Computed values

We ran DFT-LDA on an atomically thin sheet of PbSe and found that its ionization potential is 4.50 eV. We ran HSE06 hybrid DFT on an atomically thin sheet of SnGeTe₂ (+2% in-plane biaxial strain) (remark: doubtful) and found that its ionization potential is 4.35 eV. When a sheet of BiSbSe3 is calculated with DFT (PBEsol), the ionization potential is 5.67 eV. We ran r2SCAN meta-GGA on a sheet of WSe2 and found that its ionization potential is 5.34 eV.